We ran HSE06 hybrid DFT on phosphorus replacing sulfur (P_S) (site 5 of 8) in Pt₂SnTiS₈ (space group P3m1) (1 in 32) and found that its calculated gap between filled and empty levels is 0.000 eV.
When AlZn₂La₃ (110) (space group P4/mmm) (7.8 Å film) is calculated with HISS+SOC, the calculated band gap is 0.00 eV.
We ran DFT (PBEsol) on a neutral scandium vacancy (V_Sc) in Ga₅MoSc₂ (space group I4mm) (32-atom cell, from the pure elements) (remark: doubtful) and found that its defect formation energy is 1.95 eV.
We ran MS2 on SrSiAs₂ (110) (space group I4̄2d) (12.6 Å film) and found that its calculated smallest direct gap is 1.651 eV.